Simulation summary

crystal & case & functional & remark & result \\
\hline
elementary step *SiF → *F + *Si on Rh(111) & - & RPBE//rev-vdW-DF2 & - & activation energy (Ea) relative to the adsorbed reactant state 2.08 eV \\
InGaZnO₄ in a low-density amorphous state at 5.24 g/cm³ & O atom (bonded to 1 In and 2 Ga; 2.79 Å from the defect) at an O vacancy holding two H (charge +2; as one H on metal and a hydroxyl; the missing O was bonded to 2 In and 1 Ga; nearest metals Ga at 1.8 Å, In at 2.3 Å, In at 2.4 Å, Ga at 3.2 Å and In at 3.4 Å) & DFT (r2SCAN) & such values missed their lab check; a learned potential made the glass & ¹⁷O C_Q 5.04 MHz; quadrupolar asymmetry parameter ηQ 0.65 \\
•Si≡(Ge,O,Si) dangling bond near the interface of the HfO₂/SiO₂/Si₀.₇₅Ge₀.₂₅(001) stack with the Si₀.₇₅Ge₀.₂₅ strained to Si & 0.6 Å into the Si0.75Ge0.25 from interface 1, the upper (001) face of Si0.75Ge0.25 against SiO2, total charge 0, reaction: Si-H + H2O → Si-OH + H2 & HISS & one path at one site in one model; the molecule starts bonded to another atom; the products have a lower arrangement; not checked against measurements & reaction energy ΔEr (EFS − EIS) 1.92 eV \\
hydroxylated w-ZnO(0001) with a bridging OH coverage of 5.6 nm⁻² & surface Zn atom (bonded to 4 O; 1.3 Å below the adsorbate-free surface's top heavy atom; one of 3 alike) beside the adsorbed product of the step OH* + EtSH → SEt* + H2O, adsorbed at an areal density of 0.92/nm² & r2SCAN ΔSCF on r2SCAN+rVV10 geometries & its lab check passed, but had no case like this; the slab has an unscreened polarization field; the product may have lower forms & screening component of the substrate-referenced zinc 2p3/2 binding-energy shift 0.16 eV \\